According to r2SCAN+rVV10, cubic AcH2(111)/cubic LiCl(100) has a shortest interatomic distance across the interface of 2.03 Å and an interface dipole Δ of 0.0368 eV.
According to r2SCAN+rVV10, Fd-3m C(110) on F-43m SiC(110) has a shortest interatomic distance across the interface of 1.54 Å.
According to r2SCAN+rVV10, cubic NaCl(100)/tetragonal AgLaOS(001), fit 2 has a shortest interatomic distance across the interface of 2.62 Å.
At the r2SCAN+rVV10 level, Fm-3m CdO(100) on Cc BiScO3(010) shows a shortest interatomic distance across the interface of 2.18 Å.
According to r2SCAN+rVV10, delafossite PtCoO2(01-12)/scheelite CaWO4(112) has a shortest interatomic distance across the interface of 1.85 Å and an interface dipole Δ of 0.629 eV.
At the r2SCAN+rVV10 level, fcc Pt(111)/β-PbF2(111), fit 2 shows a shortest interatomic distance across the interface of 2.09 Å and an interface dipole Δ of 0.348 eV.
At the r2SCAN+rVV10 level, Fm-3m Pt(100) on Imma Zn2SnO4(001) [spinel (100)] shows a shortest interatomic distance across the interface of 2.12 Å.
At the r2SCAN+rVV10 level, body-centered tetragonal In(001)/wurtz-stannite Cu2CdSiSe4(010) shows a shortest interatomic distance across the interface of 2.67 Å and an interface dipole Δ of -0.323 eV.